LaYLu2O6 (R32) by PBEsol (remark: doubtful: it includes the strain energy of another functional's geometry) => enthalpy of formation -3.5 eV atom⁻¹
GeSiO3 (Amm2) by r²SCAN => enthalpy of formation -2.0 eV atom⁻¹
Cd6S3SeTe2 (P3m1) by PBEsol => enthalpy of formation -0.5 eV atom⁻¹
Al2Ge2O5 (P-3m1) by PBE (remark: doubtful: it includes the strain energy of another functional's geometry) => enthalpy of formation -1.7 eV atom⁻¹